DFT results

monoclinic ZrO2 [P21/c], Nb on Zr's site next to interstitial O, charge -2, spin 1/2, about C1 symmetry, nucleus: Nb with 8 O at 2.04 to 2.39 Å, part of the defect and with the most spin
functional: r2SCAN on HSE06 geometries
remark: transition-metal guests' couplings missed their lab check; much of the isotropic part may be the PAW potential's error; the PAW potential put a test molecule's isotropic part far off; the orbital term is left out, and may be large; in a test radical the isotropic part was over 25% off the all-electron value
isotropic ⁹³Nb hyperfine coupling a: -253 MHz